DFT results

In-Zn-O in the amorphous phase (In:Zn at. ratio 1:2), free of defects by r2SCAN ΔSCF (remark: such values missed their lab check; a learned potential made the glass) → change in the mean binding-energy difference O 1s less In 3d (relative to crystalline In2O3, mean over 7 quenched samples) -0.01 eV, change in the mean binding-energy difference O 1s less In 3d (relative to crystalline In2O3, lowest of 7 quenched samples) -0.08 eV, change in the mean binding-energy difference O 1s less In 3d (relative to crystalline In2O3, highest of 7 quenched samples) 0.09 eV, scatter (1σ) of the change in the mean binding-energy difference O 1s less In 3d (over 7 quenched samples) 0.06 eV, change in the mean binding-energy difference O 1s less Zn 2p (relative to crystalline ZnO, mean over 7 quenched samples) -0.51 eV, change in the mean binding-energy difference O 1s less Zn 2p (relative to crystalline ZnO, lowest of 7 quenched samples) -0.59 eV